## Ba4TiNb9O18 (space group P4/mmm)
DFT (r2SCAN) results
bulk modulus: 194 GPa

## CdSnTeO6 (space group P312)
hybrid DFT (HSE06) results
energy of formation: -1.3 eV/atom